MoSTe (R3m), -1% uniaxial strain along [1-100] / PET-OMat-S+D3(BJ) (machine-learned potential) (remark: without LO-TO splitting) / highest-frequency Γ mode without LO–TO splitting 429 cm⁻¹
ordered Cd<sub>0.25</sub>Zn<sub>0.75</sub>S (P-43m) / DFT-PBEsol / static k value 9.3
CuCaP (P6<sub>3</sub>/mmc) / DFT-PBEsol / mean atomic volume 17.8 Å3/atom
Ti<sub>2</sub>PbSrO<sub>6</sub> (Pmn2<sub>1</sub>) / SevenNet-l3i5 (machine-learned potential) / mean atomic volume 12.7 Å3/atom
SrLa3As3S (P-6m2) / DFT-PBEsol / mean atomic volume 32.9 Å3/atom
Sn<sub>3</sub>Ir<sub>2</sub>Fe (Cmmm) / MACE-MPA-0 (machine-learned potential) / G<sub>Hill</sub> 65.23 GPa / isotropic Young's modulus in the Voigt–Reuss–Hill (VRH) scheme 168.9 GPa
TiZrBa<sub>2</sub>O<sub>6</sub> (Fm-3m), +2% equibiaxial strain in (001), other strain components zero / rigid-ion Morse (force field) / E<sub>strained</sub> − E<sub>unstrained</sub> 12.18 meV per atom / mean in-plane normal stress in the tension-positive convention 6.706 GPa
AlInO<sub>3</sub> (R32) / HSE06@PBE / calculated E<sub>gap</sub> 4.37 eV
VTiO<sub>4</sub> (I-4m2), relaxed from the Imm2 structure / DFT-PBEsol / average DOS within approximately ±0.4 eV of the Fermi level 0.446 states/eV per atom / spin polarisation near the Fermi level 83.77 % / maximum spin magnetic moment on a single atom 0.714 μ_B / relative total energy (P-421m phase taken as zero) 14.22 meV per atom
MoO<sub>3</sub>, freestanding sheet / HSE06@PBE / calculated lowest direct band-gap energy E<sub>dir</sub> 4.152 eV
Al<sub>3</sub>TiN<sub>4</sub> (P-43m) / DFT (LDA) / wavenumber of the lowest-lying optical phonon at the Brillouin zone centre (negative if imaginary) 228.9 cm⁻¹
MoK<sub>4</sub>CO<sub>6</sub> (C2) / DFT-PBEsol / mean atomic volume 16.7 Å3/atom